First-principles data

At the r2SCAN level, bcc Mo(110) with 3.6 Cl atoms per nm², deposited at random and annealed (mean of 2 samples, 112 Å² surface cell) (remark: not checked against measurements) shows a share of surface-reflected electrons that conserve k∥ of 0.55 and a probability of electron reflection into another band of 0.30.